First-principles data

gas-phase reaction ZrH4 + H2S → ZrH3(SH) + H2 / r²SCAN-D4//PBE0-D3(BJ) (remark: not checked against measurements; the reactants first form a complex; the barrier from the reactants' complex may be much higher) / one-step barrier height in enthalpy at 298 K with respect to the free reactants -40.4 kJ mol⁻¹
gas-phase reaction HN(CH3)2 + cyclo[OSiH2OSiH2OSiH2OSiH2] → CH3N(CH3)SiH2OSiH2OSiH2OSiH2OH, second reactant: a molecular model of a siloxane ring of four Si; surface modeled: silica / ωB97M-V//ωB97X-D3(BJ) (remark: not checked against measurements) / enthalpy of the singlet transition state relative to the separated reactants at 298 K 80.9 kJ mol⁻¹
gas-phase reaction Al(CH3CH(CH3)O)(CH3)2 + cyclo[CH2SiH2CH2SiH2] → Al(CH2SiH2CH2SiH2CH3)(CH3CH(CH3)O)(CH3), second reactant: a molecular model of a carbosilane ring of two Si; surface modeled: a low-k organosilicate / PBE0-D3(BJ)//ωB97X-D3(BJ) (remark: not checked against measurements; another of the model's groups binds in the highest saddle, which may lie too low) / enthalpy of the singlet transition state relative to the separated reactants at 298 K 78.6 kJ mol⁻¹
the gas-phase abstraction NbF5 + CH3 → NbF4 + CH3F / CCSD(T)//ωB97X-D3(BJ) (remark: the same calculation in ωB97M-V missed its lab check on activation energies; its basis overbinds saddles with such heavy atoms, so the barrier is probably too low) / doublet TS enthalpy relative to isolated reactants (T = 298 K) 126.1 kJ mol⁻¹
vapor-phase exchange reaction of SnCl4 with SiH3N(CH3)2 yielding Sn(N(CH3)2)Cl3 and SiH3Cl / r²SCAN-D4//ωB97X-D3(BJ) (remark: not checked against measurements) / enthalpy of the singlet transition state relative to the separated reactants at 298 K 25.8 kJ mol⁻¹
gas-phase reaction MoO2Br2 + HOSiH2OSiH2OH → MoO(OSiH2OSiH2OH)(OH)Br2, second reactant: a molecular model of a pair of neighbouring silanols; surface modeled: silica / ωB97M-V//ωB97X-D3(BJ) (remark: not checked against measurements; a proton relay through the neighboring OH wasn't searched, and can be far lower; another of the model's groups binds in the highest saddle, which may lie too low) / enthalpy of the singlet transition state relative to the separated reactants at 298 K 35.1 kJ mol⁻¹
gas-phase reaction NbF5 + H2 → NbHF4 + HF / r²SCAN-D4//PBE0-D3(BJ) (remark: not checked against measurements; the saddle lies below the separated products) / one-step barrier height in enthalpy at 298 K with respect to the free reactants 141.4 kJ mol⁻¹
gas-phase reaction GeH3(OEt) → GeH2 + EtOH / ωB97M(2)//PBE0-D3(BJ) (remark: not checked against measurements) / enthalpy of activation, ΔH‡, at T = 298 K for one step 237.1 kJ mol⁻¹
gas-phase reaction SiH3(SMe) → SiH2 + MeSH / CCSD(T)//PBE0-D3(BJ) (remark: not checked against measurements; the saddle lies below the separated products) / enthalpy of activation, ΔH‡, at T = 298 K for one step 251.2 kJ mol⁻¹
bimolecular gas-phase exchange CuI + SiH2Cl2 → CuCl + SiH2ClI / PW6B95-D3(BJ)//ωB97X-D3(BJ) (remark: not checked against measurements; the saddle lies below the separated products) / enthalpy of the singlet transition state relative to the separated reactants at 298 K 13.4 kJ mol⁻¹
gas-phase reaction Ru(EtCp)Me(CO)2 + NH3 → Ru(EtCp)(NH2)(CO)2 + CH4 / ωB97M-V//PBE0-D3(BJ) (remark: not checked against measurements; the barrier from the reactants' complex may be much higher) / one-step barrier height in enthalpy at 298 K with respect to the free reactants 243.8 kJ mol⁻¹ / apparent Gibbs free energy barrier of the single step at 298 K and 1 bar, relative to infinitely separated reactants 286 kJ mol⁻¹ / apparent Gibbs free energy barrier of the single step at 500 K and 1 bar, relative to infinitely separated reactants 316 kJ mol⁻¹ / apparent Gibbs free energy barrier of the single step at 700 K and 1 bar, relative to infinitely separated reactants 345 kJ mol⁻¹
the gas-phase reaction Pd(iPr-amd)2 + H2O → Pd(OH)(iPr-amd) + HiPr-amd, iPr-amd: N,N'-diisopropylacetamidinato / r²SCAN-D4//PBE0-D3(BJ) (remark: not checked against measurements; the saddle lies below the separated products; the barrier from the reactants' complex may be much higher) / one-step barrier height in enthalpy at 298 K with respect to the free reactants 20.4 kJ mol⁻¹